Computed values

A surface Zn atom (bonded to H and 3 O; 1.4 Å below the adsorbate-free surface's top heavy atom) beside reacted B2H6 (rearranged) on hydroxylated (0001) surface of wurtzite ZnO with 5.6 bridging OH groups per nm² (coverage 0.92 per nm²) was studied in r2SCAN+rVV10 (remark: the slab has an unscreened polarization field; other products may be lower), where its bond length Zn-H equals 1.83 Å, its shortest bond length Zn-O equals 1.93 Å and its longest bond length Zn-O equals 1.94 Å.